Relaxed structures from a DFT study of the aqueous oxidation of the Si-Ge bond of SiH2-Ge on an edge of a ten-atom cage cut from silicon and capped with H, as on a (100) face, with Si elsewhere (a cluster model of SiGe) by H2O2; 3 further explicit waters, multistep oxidation

They can include metastable forms and fragments. Learned potentials proposed many of the starting structures.

The reactants' complex (1 Ge, 24 H, 5 O and 9 Si atoms, singlet), relaxed in B3LYP-D4 in a continuum of water:
39
pbc="F F F"
Si 3.809 -1.872 -1.089
Si 2.092 -2.434 -2.59
Si 0.465 -3.67 -1.434
Si -0.427 -2.397 0.326
Si 1.28 -1.765 1.808
Si 2.962 -0.578 0.678
Si 2.047 1.397 -0.195
Ge 0.244 0.84 -1.671
Si 1.131 -0.479 -3.466
Si -1.422 -0.457 -0.541
O -4.657 3.058 1.254
O -4.057 2.705 -0.011
O -0.947 1.973 2.654
O -1.559 3.59 0.468
O -3.599 1.165 2.86
H 4.874 -1.109 -1.798
H 4.424 -3.118 -0.55
H 2.653 -3.263 -3.697
H 1.079 -4.916 -0.895
H -0.628 -4.068 -2.365
H -1.445 -3.205 1.06
H 0.703 -0.894 2.873
H 1.859 -2.967 2.469
H 4.065 -0.252 1.63
H 1.565 2.272 0.907
H 3.086 2.147 -0.953
H -0.388 2.137 -2.233
H 2.158 0.302 -4.21
H 0.045 -0.833 -4.421
H -2.039 0.324 0.559
H -2.496 -0.822 -1.506
H -4.326 2.336 1.86
H -3.124 3.046 0.092
H -0.324 1.242 2.515
H -0.597 2.456 3.42
H -1.243 3.012 1.2
H -0.962 3.413 -0.275
H -3.661 0.292 2.443
H -2.641 1.392 2.824

The products' complex (1 Ge, 24 H, 5 O and 9 Si atoms, singlet), relaxed in B3LYP-D4 in a continuum of water:
39
pbc="F F F"
Si 3.067 -2.22 -0.501
Si 3.608 -0.12 -1.401
Si 4.025 1.318 0.406
Si 2.075 1.624 1.671
Si 1.219 -0.431 2.427
Si 1.091 -2.086 0.761
Si -0.664 -1.668 -0.733
Ge -0.299 0.444 -1.808
Si 1.887 0.662 -2.797
Si 0.485 2.747 0.35
O -0.489 1.682 -0.45
O -3.13 1.673 0.374
O -3.26 -0.259 2.37
O -4.349 0.006 -1.403
O -4.738 -1.822 0.627
H 4.195 -2.673 0.359
H 2.884 -3.224 -1.586
H 4.844 -0.239 -2.228
H 4.501 2.641 -0.086
H 5.107 0.72 1.236
H 2.394 2.474 2.857
H 2.099 -0.942 3.516
H -0.139 -0.226 3.006
H 0.842 -3.397 1.43
H -0.681 -2.712 -1.794
H -1.979 -1.66 -0.048
H -1.42 0.848 -2.789
H 1.839 -0.176 -4.027
H 2.118 2.076 -3.199
H -0.398 3.582 1.205
H 1.179 3.638 -0.622
H -2.19 1.711 0.089
H -3.132 1.048 1.136
H -2.372 -0.633 2.48
H -3.748 -0.908 1.805
H -3.683 -0.254 -2.058
H -3.885 0.662 -0.818
H -4.294 -2.656 0.412
H -4.61 -1.252 -0.171

An intermediate (1 Ge, 24 H, 5 O and 9 Si atoms, singlet), relaxed in B3LYP-D4 in a continuum of water:
39
pbc="F F F"
Si -2.714 -3.367 1.514
Si -3.8 -1.395 0.847
Si -2.99 -0.765 -1.262
Si -0.659 -0.473 -1.298
Si 0.372 -2.421 -0.483
Si -0.396 -3.018 1.651
Si 0.039 -1.233 3.107
Ge -0.913 0.751 2.139
Si -3.274 0.345 2.324
Si 0.114 1.403 -0.108
O 1.159 2.038 -1.596
O 0.367 2.469 -2.731
O 3.038 0.333 -2.454
O 4.853 1.953 -1.902
O 3.203 3.722 -1.273
H -3.238 -3.804 2.84
H -3.009 -4.462 0.545
H -5.27 -1.648 0.759
H -3.661 0.497 -1.692
H -3.346 -1.806 -2.27
H -0.276 -0.394 -2.741
H 0.119 -3.544 -1.433
H 1.85 -2.21 -0.453
H 0.265 -4.286 2.084
H -0.476 -1.574 4.468
H 1.521 -1.102 3.245
H -0.638 1.85 3.227
H -3.728 -0.011 3.702
H -4.065 1.546 1.922
H 1.465 1.353 0.532
H -0.686 2.661 -0.15
H 4.158 1.182 -2.127
H 0.083 3.363 -2.466
H 2.269 0.906 -2.169
H 3.006 -0.452 -1.884
H 4.239 2.753 -1.58
H 5.395 1.664 -1.146
H 3.25 4.017 -0.35
H 2.376 3.16 -1.339
